1. 3C-SiC in F-43m, #216, Au_Si, 3C polytype, charge 0, spin 3/2, about Td symmetry, nucleus: Au with 4 C at 2.12 to 2.13 Å, part of the defect and with the most spin: r²SCAN on HSE06 geometries net unpaired spin inside the atomic Voronoi polyhedron 0.570 electrons
2. ordered Hf0.5Zr0.5O2 in Pc, #7, Si_Hf-C_O pair, polar orthorhombic phase, Hf and Zr in alternate (001) planes, charge -1, spin 1/2, on the O site with 2 Hf and 2 Zr at a mean 2.19 Å, about C1 symmetry, nucleus: Si with 3 O at 1.67 to 1.74 Å and 1 C at 1.87 Å, part of the defect, 1.87 Å from the atom with the most spin: PBEsol on HSE06 geometries (remark: this charge is never the stable one) net unpaired spin inside the atomic Voronoi polyhedron 0.001 electrons
3. monoclinic HfO2, Ta_Hf-S_O pair, charge 0, spin 1/2, on the O site with 3 Hf at a mean 2.08 Å, about C1 symmetry, nucleus: O with 1 Ta at 2.11 Å and 3 Hf at 2.14 to 2.25 Å, 2.11 Å from the atom with the most spin: r²SCAN on HSE06 geometries net unpaired spin inside the atomic Voronoi polyhedron 0.058 electrons
4. diamond cubic Si, Sb_Si-Au_Si pair, charge +1, spin 1/2, about Cs symmetry, nucleus: Au with 3 Si at 2.41 to 2.42 Å and 1 Sb at 2.61 Å, part of the defect, 2.42 Å from the atom with the most spin: hybrid DFT (HSE06) (remark: the ground state is unsure) net unpaired spin inside the atomic Voronoi polyhedron 0.172 electrons, integrated s spin density inside the atomic PAW sphere -0.002 electrons, PAW-sphere p spin population of the atom 0.087 electrons, d-orbital spin population in the atom's PAW sphere 0.028 electrons
5. hexagonal La2O3 in P-3m1, #164, N_O-Hf_La pair, charge +1, spin 1/2, on the O site with 6 La at a mean 2.73 Å, about C1 symmetry, nucleus: La with 6 O at 2.36 to 2.77 Å and 1 N at 2.65 Å, 2.65 Å from the atom with the most spin: DD-PBE0 on HSE06 geometries (remark: this charge is never the stable one) net unpaired spin inside the atomic Voronoi polyhedron 0.039 electrons
6. zincblende GaP in F-43m, #216, Mg_Ga-Mg_Ga pair, charge -1, spin 1/2, about C2v symmetry, nucleus: Ga with 4 P at 2.31 to 2.37 Å, 2.31 Å from the atom with the most spin, mean of 2 alike: PBEsol on HSE06 geometries (remark: probably depends on the cell's size) net unpaired spin inside the atomic Voronoi polyhedron 0.003 electrons
7. monoclinic ZrO2 in P21/c, #14, N_O-Hf_Zr pair, charge 0, spin 1/2, on the O site with 3 Zr at a mean 2.09 Å, about C1 symmetry, nucleus: O with 3 Zr at 2.04 to 2.17 Å, 2.79 Å from the atom with the most spin: r²SCAN on HSE06 geometries (remark: this charge is never the stable one) net unpaired spin inside the atomic Voronoi polyhedron 0.038 electrons
8. Ge-I, Pt_Ge, at the measured lattice, charge +1, spin 1/2, about C3v symmetry, nucleus: Ge with 1 Pt at 2.41 Å and 3 Ge at 2.46 Å, 2.41 Å from the atom with the most spin: r²SCAN on HSE06 geometries (remark: sensitive to the k-mesh) net unpaired spin inside the atomic Voronoi polyhedron 0.188 electrons
9. zincblende Si0.5Ge0.5 in F-43m, #216, H_i-Sn_Ge pair, an ordered alloy, charge 0, spin 1/2, about C3v symmetry, nucleus: Si with 4 Ge at 2.40 Å, 6.14 Å from the atom with the most spin, mean of 3 alike: PBEsol on HSE06 geometries (remark: this charge is never the stable one; sensitive to the k-mesh) net unpaired spin inside the atomic Voronoi polyhedron 0.010 electrons
10. α-quartz SiO2 in P3221, S on O's site next to interstitial H, charge 0, spin 1/2, about C1 symmetry, nucleus: S with 2 Si at 2.08 to 2.09 Å and 1 H at 2.21 Å, part of the defect, 2.21 Å from the atom with the most spin: DD-PBE0 on HSE06 geometries (remark: this charge is never the stable one) net unpaired spin inside the atomic Voronoi polyhedron 0.146 electrons